Simulation summary

Compound & Symmetry & Functional & Result \\
\hline
CrMoW$_{2}$V & P2$_{1}$/m & r2SCAN meta-GGA & quadrupole coupling size (Mo) 0.883 MHz; highest NQR line (Mo) 0.254 MHz; field gradient Vzz (Cr) 0.48 ×10²¹ V/m²; field gradient's asymmetry (Cr) 0.10; quadrupole coupling size (Cr) 1.76 MHz; highest NQR line (Cr) 0.881 MHz \\
Li$_{2}$CsAs & Pmmn & r²SCAN+rVV10 & quadrupole coupling size (Li) 0.299 MHz; highest NQR line (Li) 0.150 MHz; field gradient Vzz (As) 5.46 ×10²¹ V/m²; field gradient's asymmetry (As) 0.47; quadrupole coupling size (As) 41.1 MHz; highest NQR line (As) 21.3 MHz \\
Ru$_{2}$BaBP & I4mm & r2SCAN meta-GGA & quadrupole coupling size (Ru) 138 MHz; highest NQR line (Ru) 41.0 MHz; field gradient Vzz (B) 1.86 ×10²¹ V/m²; field gradient's asymmetry (B) 0.00; quadrupole coupling size (B) 1.83 MHz; highest NQR line (B) 0.914 MHz \\
BaNiMo2O8 & R-3 & r²SCAN+U & quadrupole coupling size (Ni) 1.02 MHz; highest NQR line (Ni) 0.510 MHz; field gradient Vzz (Mo) 11.3 ×10²¹ V/m²; field gradient's asymmetry (Mo) 0.00; quadrupole coupling size (Mo) 6.02 MHz; highest NQR line (Mo) 1.81 MHz \\
CaMgCdCl6 & P-31c & r²SCAN+rVV10 & quadrupole coupling size (Cl) 15.6 MHz; highest NQR line (Cl) 7.96 MHz \\
Rb$_{2}$HF$_{6}$B & Cm & r2SCAN meta-GGA & quadrupole coupling size (B) 0.217 MHz; highest NQR line (B) 0.113 MHz; field gradient Vzz (H) 1.07 ×10²¹ V/m²; field gradient's asymmetry (H) 0.01; quadrupole coupling size (H) 0.074 MHz; highest NQR line (H) 0.056 MHz \\
AlNi$_{8}$As$_{2}$ & Immm & r2SCAN meta-GGA & quadrupole coupling size (As) 18.1 MHz; highest NQR line (As) 9.94 MHz \\
HfTiSi & P-62m & r2SCAN meta-GGA & quadrupole coupling size (Ti) 12.7 MHz; highest NQR line (Ti) 2.51 MHz \\
CuPdEuP$_{2}$ & I$\bar{4}$m2 & r2SCAN meta-GGA & quadrupole coupling size (Cu) 1.66 MHz; highest NQR line (Cu) 0.828 MHz; field gradient Vzz (P) 7.50 ×10²¹ V/m²; field gradient's asymmetry (P) 0.05 \\
KHS$_{3}$ & P2$_{1}$ & r2SCAN meta-GGA & quadrupole coupling size (H) 0.079 MHz; highest NQR line (H) 0.063 MHz \\
Rh$_{2}$Fe$_{3}$Y$_{2}$B$_{4}$ & Fmmm & r2SCAN meta-GGA & quadrupole coupling size (B) 0.788 MHz; highest NQR line (B) 0.411 MHz \\
C7H7BrN2O & P21 & r²SCAN+rVV10 & quadrupole coupling size (Br) 545 MHz; highest NQR line (Br) 273 MHz \\